Crystal & Functional & Remark & Result \\
\hline
I-42d CuGaTe2(110) on F-43m CdSe(110) & HSE & - & valence offset (film less substrate) 1.20 eV \\
C2/c MgGeO3(11-1) on P41212 TeO2(110) & r2SCAN+rVV10 with HSE06 band edges & - & valence offset (film less substrate) -0.63 eV; conduction offset (film less substrate) -0.16 eV \\
Pnma YScO3(110) on Cm ScAl3N4(010) [wurtzite (11-20)] & r2SCAN+rVV10 with HSE06 band edges & - & valence offset (film less substrate) -0.85 eV; conduction offset (film less substrate) 0.41 eV \\
MnO(100)/PbSe(100) & r2SCAN+rVV10 with HSE06 band edges & - & valence offset (film less substrate) -0.46 eV \\
P63mc CdS(10-10) on P42/mnm SnO2(110) & r2SCAN+rVV10 with dielectric-dependent hybrid r2SCAN band edges & this method missed its lab check & valence offset (film less substrate) 1.79 eV; conduction offset (film less substrate) 0.53 eV \\
F-43m ZnTe(110) on I-42d ZnSnSb2(110) & HSE & not checked against measurements & valence offset (film less substrate) -0.80 eV; conduction offset (film less substrate) 0.88 eV \\
InGaP$_{2}$(001) [zincblende (100)]/ZnGeAs$_{2}$(100), lattice match 3 & r2SCAN+rVV10 with HSE06 band edges & not checked against measurements & valence offset (film less substrate) -0.50 eV; conduction offset (film less substrate) 0.26 eV \\
Sr$_{2}$NBr(10$\bar{1}$1)/MgF$_{2}$(100) & r2SCAN+rVV10 with HSE06 band edges & - & valence offset (film less substrate) 7.42 eV; conduction offset (film less substrate) 0.67 eV \\
P212121 As2O5(100) on I4/mmm OsAl2(110) & r2SCAN+rVV10 with HSE06 band edges & - & valence offset (film less substrate) -3.66 eV; conduction offset (film less substrate) -0.91 eV \\
CdZnTe$_{2}$(100) [zincblende (110)]/cubic La$_{2}$O$_{3}$(110) & r2SCAN+rVV10 with HSE06 band edges & - & valence offset (film less substrate) 1.60 eV; conduction offset (film less substrate) -1.78 eV \\
In$_{4}$Se$_{3}$(010)/Cu$_{2}$ZnSiTe$_{4}$(001) & r2SCAN+rVV10 with HSE06 band edges & - & valence offset (film less substrate) -0.20 eV; conduction offset (film less substrate) -0.45 eV \\
MgAl$_{2}$O$_{4}$(110)/K$_{2}$Te(110) & r2SCAN+rVV10 with HSE06 band edges & - & valence offset (film less substrate) -2.01 eV; conduction offset (film less substrate) 2.47 eV \\